Simulation summary

Task: estimate the optB88-vdW result for the (100) Cs₂NbCl₄I₂ surface (space group I4/mmm, no. 139) (11.6-Å-thick slab).
Answer: density of states within about 0.2 eV of the Fermi level 1.292 states/eV per atom

Q: What does HSE06 give for a neutral carbon interstitial defect (Cᵢ) in CsCl-type YIn (32-atom host supercell)?
A: The density of states within about 0.4 eV of the Fermi level is 0.422 states/eV per atom.

Task: estimate the PBEsol result for a neutral gold-site vacancy (VAu) in Cs₂AuAs (space group Cmcm, no. 63) (32-atom host supercell) (remark: doubtful: the moment doesn't fit the electron count, so bands are partly filled on this k-mesh).
Answer: net spin moment of the cell 0.723 μB and largest spin moment on one atom 0.117 μB

Task: estimate the PBEsol result for a thin film exposing the (010) face of V₃WRu₂ (~13 Å thick ({110} of the parent cubic lattice), outermost Ru replaced by Fe).
Answer: net magnetic moment 0.0 μB/atom

Task: estimate the r2SCAN+rVV10 result for Mo substituting for Pt (next to 5 Se and 1 Te) in Ti2Pt2Se7Te (space group Pm) (1 in 4).
Answer: lattice constant a 6.223 Å, lattice constant b 3.659 Å, lattice constant c 11.89 Å, mean distance from the doped site to its 6 nearest neighbours 2.585 Å and change in volume per atom -0.092 %

Q: What does PET-OMat-S (machine-learned potential) give for the (001) face of NiSbS (nickel antimony sulfide) (space group P2₁3, no. 198) (5.9-Å-thick slab)?
A: The surface energy is 0.4 J/m2.

Q: What does HSE06 give for Y₂Pd₂Si (space group C2/m, no. 12)?
A: The calculated band gap is 0.0 eV.

Task: estimate the MACE-MPA-0 (machine-learned potential) result for hexagonal TbH₃O₃.
Answer: formation energy -2.1 eV/atom

Task: estimate the rVV10 result for a sheet of HfTi2Se6 (space group P-31m) (1 layer).
Answer: work function 5.4 eV

Task: estimate the HLE16 result for the (010) surface of Na2HOBr (space group P21/m) (3.7 Å film).
Answer: electron affinity 2.1 eV

Q: What does PBEsol give for Ni₃Cu (space group C2/m, no. 12)?
A: The density of states within about 0.4 eV of the Fermi level is 1.280 states/eV per atom, the spin polarisation near the Fermi level is -56.24 % and the largest spin moment on one atom is 0.666 μB.

Q: What does PBEsol give for In substituting for Zn (4-fold site) in Ba2AgZn3Sb4 (space group C222) (1 in 9)?
A: The lattice constant a is 7.058 Å, the lattice constant b is 7.139 Å, the lattice constant c is 10.37 Å, the mean distance from the doped site to its 4 nearest neighbours is 3.054 Å and the change in volume per atom is 1.898 %.

Q: What does vdW-DF3-opt1 give for Rh₃Cu (space group I4/mmm, no. 139)?
A: The density of states within about 0.4 eV of the Fermi level is 1.220 states/eV per atom.

Task: estimate the PBEsol result for W₃RuIr₂ (space group P4/mmm, no. 123).
Answer: density of states within about 0.2 eV of the Fermi level 0.653 states/eV per atom, shear modulus (Hill average) 184.1 GPa, Young's modulus (Hill average) 470.2 GPa, elastic constant C11 683.4 GPa, elastic constant C12 118.6 GPa and elastic constant C13 248.9 GPa

Task: estimate the PBEsol result for a substitutional arsenic impurity at the copper site (AsCu) in 3R-LaCuO₂ (1 of 8 replaced) (remark: doubtful: differences from other cells or methods may come from unequal k-meshes, smearings or other settings).
Answer: largest spin moment on one atom 0.413 μB

Q: What does MS-B86bl give for CdHgTe₂ (space group P3m1, no. 156)?
A: The calculated gap between filled and empty levels is 0.000 eV.

Q: What does r2SCAN give for Ba₂C₂Br (space group C2/c, no. 15)?
A: The formation energy is -1.0 eV/atom.

Q: What does PBEsol give for the (112̄0) SrRuAlO₆ surface (space group P312, no. 149) (5.0-Å-thick slab)?
A: The ionization energy is 6.3 eV.

Q: What does r2SCAN give for Ca₂YLu₃O₈ (space group Cm, no. 8)?
A: The mean electron effective mass is 0.75 m_e.

Q: What does PET-MAD-S 1.6 (machine-learned potential) give for Ca₂MgZnN (space group P4/mmm, no. 123)?
A: The formation energy is -0.6 eV/atom.

Task: estimate the r2SCAN result for Cs₂LiSb (space group Cmcm, no. 63).
Answer: onset of strong absorption (10 per μm) 2.038 eV, reflectance at 589 nm 33.40 %, refractive index at 589 nm 3.602, extinction coefficient at 589 nm 0.673, refractive index at 193 nm 1.016 and extinction coefficient at 193 nm 0.978

Task: estimate the HSE06 result for the (112̄0) Au₂AgZn surface (space group R3̄m, no. 166) (8.6-Å-thick slab) (remark: doubtful: it includes the strain energy of another functional's geometry).
Answer: surface energy 0.9 J/m2

Task: estimate the HSE06 result for the (112̄0) Sr₂PdZn surface (space group R3m, no. 160) (4.4-Å-thick slab).
Answer: work function 2.6 eV

Q: What does r2SCAN give for Ba₂CuZn₃Sn₄ (space group P4̄m2, no. 115)?
A: The density of states within about 0.4 eV of the Fermi level is 0.308 states/eV per atom.